Computed values

- rutile TiO2 with 2 Ti replaced by Y and 1 oxygen vacancy in a supercell of 8 formula units, lowest-energy configuration found, (001) film under -2% biaxial strain, space group Imm2: r2SCAN+rVV10 (remark: not checked against measurements) mean bond length of Ti 1.892 Å, shortest bond of Ti 1.764 Å, effective coordination number of Ti 4.8, largest displacement of Ti from its ideal site 0.42 Å, mean bond length of Y 2.228 Å, shortest bond of Y 2.205 Å
- Si–Si bond cleavage in the SiGe cluster model Si(GeH3)(SiH3)(OH)-SiH3 by HF2⁻ in aqueous solution, 3 added explicit waters, c(etchant) = 1 mol/L, along the associative path: r2SCAN-D4/SMD//B3LYP-D4 (remark: this method missed its lab check; rough, as its top isn't a saddle) Gibbs energy barrier at 25 °C (largest rise from the reactants or any minimum reached first) 70.4 kJ/mol, log10 of the Eyring rate per bond in s⁻¹ (25 °C, 1 mol/L of etchant) 0.5
- the gas-phase dissociative ionization e⁻ + AlMe2(NHMe) → AlMe2⁺ + NHMe + 2 e⁻: PBE0-D3(BJ)//ωB97X-D3(BJ) (remark: not checked against measurements) thermochemical threshold energy at 0 K 10.32 eV
- reaction I2* → 2 I* on Al-terminated θ-CuAl2(001): harmonic transition-state theory on rev-vdW-DF2 (remark: this method missed its lab check on barriers; the path may rise further; only an estimate, as no saddle converged; a reactant or product has no intact minimum) log10 of the backward rate constant in s⁻¹ (300 °C, per site at unit coverages) -3.4
- OH-terminated SiO2(101) (α-cristobalite, single silanols, 4.9 OH nm⁻²), etch step (*O)3SiCl + HF(g) + H2O(g) → (*O)3SiF + HCl(g) + H2O(g) (HF replacing Cl, with H2O as the proton's relay), 1.63 nm² slab model: transition-state theory on HSE06-D3(BJ)//r2SCAN+rVV10 with a ωB97M-V cluster correction (remark: r2SCAN+rVV10 missed its lab check on barriers) log10 of the rate constant of crossing the barrier in s⁻¹ (from the adsorbed state, 25 °C) -6.9, log10 of the rate constant of crossing the barrier in s⁻¹ (from the adsorbed state, 250 °C) 0.8, log10 of the rate constant of crossing the barrier in s⁻¹ (from the adsorbed state, 600 °C) 4.9
- AlH2(CH2CHCH2) adsorbate on the Al/Co-terminated CoAl(110) facet: detailed balance with unit sticking on optB88-vdW//rev-vdW-DF2 (remark: the same calculation in rev-vdW-DF2 missed its lab check on binding energies; some starts fell apart, so it may be short-lived) log10 of the desorption rate constant in s⁻¹ (200 °C) -19.4, log10 of the desorption rate constant in s⁻¹ (300 °C) -13.2, log10 of the desorption rate constant in s⁻¹ (400 °C) -8.8
- initially clean amorphous InGaZnO4 after adsorption of 12.0 HBr/nm², A = 1.16 nm² per surface cell: r2SCAN+rVV10 (remark: a rebuilt layer, which a real surface needn't reach; one patch of a glass that a learned potential made) mean Bader charge before the modification (surface Zn bonded to 1 Br of the added atoms) 1.28 e, mean Bader charge after the modification (surface Zn bonded to 1 Br of the added atoms) 1.33 e, mean length of the intact back bonds to O before the modification (surface Zn bonded to 1 Br of the added atoms) 1.866 Å, mean length of the intact back bonds to O after the modification (surface Zn bonded to 1 Br of the added atoms) 2.107 Å
- polar orthorhombic (Pca21) HfO2, biaxial strain -1% in the (001) film plane, domain-wall-free switching through Pbcm with oxygen anions penetrating the cation planes: HSE06 on r2SCAN+rVV10 geometries (remark: not checked against measurements) switching barrier 197.2 meV per formula unit
- [MoOF4(OH)]⁻ anion in water, octahedral coordination, spin singlet: B3LYP-D4/C-PCM with no outer waters highest harmonic wavenumber 3727 cm-1
- aqueous conversion of [Cu(C2O4)(OH)(H2O)2]⁻ (square pyramidal, doublet, ligand bound by 2 carboxyl O) to [Cu(C2O4)(OH)(H2O)]⁻ (square planar, doublet, ligand bound by 2 carboxyl O), balanced by liquid water; ligand, in any protonation state: oxalate: PBE0-D3(BJ)/SMD//B3LYP-D4 with no outer waters (remark: not checked against measurements) standard Gibbs energy change at 25 °C -9.0 kJ/mol
- GaAs (space group F-43m), O on As's site at the As core of the 30° Shockley partial, Burgers vector 1/6⟨112⟩, line along ⟨110⟩, glide plane (111), core structure: glide set, with its core atoms paired along the line, one defect per 16.0 Å of line: HSE06 on r2SCAN geometries (remark: the same calculation in r2SCAN missed its lab check in Si; includes the potential of a charged line, which depends on the cell) binding energy to the dislocation (positive if they attract, Fermi level at mid-gap, charge -1 at the core and +1 in the bulk) 1.70 eV, binding energy to the dislocation (positive if they attract, charge -1) 2.26 eV
- bare Mo(110), reaction MoO2Cl2 → MoO2Cl2* (between the inhibitors) at a full inhibitor layer of ethanethiol (bound by EtSH → C2H5S* + ½ H2; 5.9 per nm²), 1.54 nm² cell: optB88-vdW//r2SCAN+rVV10 (remark: not checked against measurements; the inhibitors move aside, over an unknown barrier) reaction energy (from the separated reactants to the adsorbed products) -2.86 eV
- Ru(0001)-p(2×2)-O (θ = 1/4, hcp sites), O atom (bonded to C and Si, and to Ru of the surface; one of 2 alike) of intact adsorbed Si(OEt)4, at a coverage of 0.99/nm²: PBEsol ΔSCF on r2SCAN+rVV10 geometries (remark: not checked against measurements) core-level O 1s binding-energy shift (relative to O bonded to C and Si in gaseous Si(OEt)4, after adding the adsorbate-free surface's work function) 0.09 eV
- the reactant complex of the gas-phase protolysis MoOCl4 + (CH3)2NNH2 → MoO(CH3N(CH3)NH)Cl3 + HCl, singlet: ωB97M-V//ωB97X-D3(BJ) (remark: not checked against measurements) enthalpy at 298 K relative to the separated reactants -86.7 kJ/mol
- the aqueous cleavage of the Ge-Sn bond of GeH3-SnH3 (a cluster model of GeSn) by OH⁻, 3 further explicit waters, etchant at 1 mol/L, direct path with no adduct: DLPNO-CCSD(T)/CBS//B3LYP-D4 plus ωB97M-V/SMD solvation (remark: this method missed its lab check; the change with temperature is unreliable) log10 of the Eyring rate per bond in s⁻¹ (80 °C, 1 mol/L of etchant) -4.5
- amorphous Al2O3 with 7.2 OH/nm², band of the bend of OH bonded to two Al (the 2nd highest in wavenumber of 6 such; one mode per cell), A_cell = 1.1 nm²: rev-vdW-DF2 (remark: not checked against measurements; one small patch, and a learned potential made the glass) infrared intensity (per cell, field normal to the surface) 1.2 km/mol